With r²SCAN, we obtain for V2CrFe [C2] a theoretical density of 7.373 g/cc, an avg. NN distance rNN of 2.465 angstrom, an average distance from Cr to its 8 nearest neighbors of 2.477 angstrom and an average distance from Fe to its 8 nearest neighbors of 2.486 angstrom.
Calculations on CaScCu2Sn2 [P-3m1] with HSE06 yield an electronic DOS in a window of about ±0.2 eV centered on the Fermi energy of 0.342 states/eV per atom, an isotropic shear modulus μ (Hill approximation) of 37.65 GPa, a Young's modulus (Voigt–Reuss–Hill average) of 93.68 GPa, an elastic constant C11 of 152.3 GPa, an elastic constant C12 of 42.75 GPa and an elastic constant C13 of 34.32 GPa.
With vdW-DF3-opt1, we obtain for SrLa2Hg3 [P4/mmm] (+4.5% shear strain between [100] and [001]) an electronic DOS in a window of about ±0.2 eV centered on the Fermi energy of 1.010 states/eV per atom, an energy difference ΔE with respect to the unstrained lattice of 4.609 meV/atom and a shear stress of 1.121 GPa.
With PET-OMAD-S+D3(BJ) (machine-learned potential), we obtain for HRhS2 [Pmn2_1] (+2% biaxial strain in the (010) plane, other dimensions held) (remark: without LO-TO splitting) a maximum zone-center phonon frequency (no LO-TO splitting) of 2467 cm^-1.
Calculations on Al3PAsSb [P3m1] with AM05 yield a calculated smallest direct gap of 0.658 eV.
With SevenNet-0+D3(BJ) (machine-learned potential), we obtain for AgAlCl3Br [P1] a cell volume per atom of 28 Å³/atom.
With CAM-B3LYP, we obtain for CsHF [C2/m] (-1.5% uniaxial strain along [100]) a calculated band gap Eg of 10.3 eV.
With SCAN, we obtain for KVBrCl5 [Imm2] (remark: doubtful: it includes the strain energy of another functional's geometry) a ΔE_mix vs. F-43m KVCl6 and F-43m KVBr6 of 0.554 meV/atom.
With CAM-B3LYP+SOC, we obtain for Sr2Ca2Mg2P2BiSb [Cm] a cell volume per atom of 29 Å³/atom.
With PET-OMAD-S (machine-learned potential), we obtain for B2 PdCu (-1% biaxial strain in the (111) plane) (remark: without LO-TO splitting) a maximum zone-center phonon frequency (no LO-TO splitting) of 233 cm^-1.
With PBEsol+DMFT, we obtain for Pd3PtAg2S6 [P-3m1] (at 4 GPa) a maximum dynamically screened moment of a d shell in the paramagnetic state of 0.027 Bohr magnetons and a largest instantaneous d-electron local moment of 0.864 Bohr magnetons.
With r²SCAN, we obtain for Si2CGe [P3m1] (+0.8% biaxial strain in the (0001) plane) (remark: doubtful) a Drude plasma frequency for light polarized along c of 1.771 eV.